Computed values

With r²SCAN, we obtain for PtCuF6 (P-1, No. 2) a bulk-to-shear modulus ratio of 2.48, a longitudinal speed of sound of 3.30 km/s, a shear wave velocity of 1.69 km/s, a vm of 1.89 km/s, a θD of 245 K and a glass limit of κ_lat of 0.70 W/m-K. Calculations on AlPbNaF6 (P-31c, No. 163) with r²SCAN shifted to the HSE06 gap + SOC yield a photon energy at which the direct absorption coefficient reaches 1 μm⁻¹ of 6.10 eV, a calculated E_onset − Eg of 0.01 eV, a photon energy at which the direct absorption coefficient reaches 10 μm⁻¹ of 6.33 eV, an α_dir(589 nm) of 0.00 per μm and a limiting efficiency of a 0.5-micrometre-thick solar cell based on the direct absorption spectrum of 0.0 %.